amorphous SiO2 with 4.1 OH per nm², band of the antisymmetric C-H stretch of CH2 bonded to two C (one mode per cell) at the reacting site before the step O-H* + O-Ru(EtCp)* → (O)2Ru* + EtCpH (earlier: Ru(EtCp)(dmpd) binds at O-H and loses dmpd as Hdmpd; dmpd = 2,4-dimethylpentadienyl), 1.5 nm² cell
functional: rev-vdW-DF2
remark: one small patch, and a learned potential made the glass
⟨d⟩ of the stretching bonds: 1.105 Å